Computed values

| crystal | symmetry | case | theory | density of states within about 0.4 eV of the Fermi energy [states/eV per atom] |
|---|---|---|---|---|
| BaHfAs2 | R-3m | neutral As vacancy, 28-atom cell | r²SCAN | 0.325 |
| SrTiPt2Al | I-4m2 | neutral Al-on-Ti antisite, 25-atom cell | PBEsol | 0.763 |